Calculated properties

Q: What does HSE06 give for a (110) film of RhCo (about 9 Å thick ({100} on the underlying cubic axes), with Nb for the outermost Co)?
A: The net magnetic moment μ is 0.76 μB/atom.

Q: What does TM give for the neutral V_Li defect in HgLi2Se4Si in I-42m, no. 121 (32-atom cell) (remark: doubtful)?
A: The net spin magnetization integrated over the cell is 0.339 μB and the highest spin magnetic moment among all atomic sites is 0.040 μB.

Task: estimate the optB88-vdW result for the As_Se defect (site 2 of 2) in sodium chromium selenide (NaCrSe2) in R3m, no. 160 (1 in 14).
Answer: net spin magnetization integrated over the cell 20 μB and highest spin magnetic moment among all atomic sites 3.164 μB

Task: estimate the MS-B86bl result for platinum boride (Pt3B2) in R-3c, no. 167.
Answer: enthalpy of formation -0.23 eV per atom

Q: What does N12 give for the Bi_Sn defect in Y-Zn-Sn compound YZnSn in P63/mmc, no. 194 (1 in 12) (remark: doubtful: it includes the strain energy of another functional's geometry)?
A: The ΔE_sub is 0.61 eV.

Q: What does rVV10 give for cadmium tin sulfide (CdSn2S3) in Imm2, no. 44?
A: The a is 4.131 Å, the lattice parameter b is 17.09 Å, the cell length c is 4.271 Å, the density is 4.912 g cm⁻³, the avg. NN distance r_NN is 2.688 Å and the mean interlayer d-spacing is 8.545 Å.

Q: What does HSEsol give for the Br_Cl defect in Cl2Cu2O5Te2 in P-4, no. 81 (1 in 8) (remark: not the ground state)?
A: The calculated ε(lowest unoccupied) − ε(highest occupied) is 2.908 eV, the net spin magnetization integrated over the cell is 8 μB and the highest spin magnetic moment among all atomic sites is 0.724 μB.

Task: estimate the MS-PBEl result for the Ta-V-Mo compound Ta9VMo6 in P4mm, no. 99 (middle pair).
Answer: mean density of states in a window of roughly ±0.4 eV centred on E_F 0.902 states/eV per atom